DFT results

- Be2SSe (space group P-4m2), (100)-plane biaxial strain: +2%, cell clamped out of plane: PBEsol0 calculated Eg^dir 4.243 eV